Simulation summary

CdHg4Te5 [I-4] by Stillinger-Weber (force field) -> lowest ω_opt(Γ) (< 0 if imaginary) 52.14 1/cm
rubidium potassium telluride (Rb₃KTe₂) [P4̄m2, #115] by GGA-PBEsol -> C13 8.71 GPa, C33 21.65 GPa, C44 5.46 GPa, Poisson's ratio νH in the Hill approximation 0.304, aggregate compressional wave velocity VP 2.578 km s⁻¹, isotropic aggregate VS 1.367 km s⁻¹
intermetallic MgNbCuNi [F4̄3m, #216], on the lattice of MgNbIrNi by DFT-LDA -> magnetic moment 0.0 μB/atom
TiZr₃N₄O₂ [Amm2, #38] by GGA-PBEsol (remark: doubtful: it relaxed to a cell whose proportions differ from the given one's by over 8%) -> electron band mass 0.32 m₀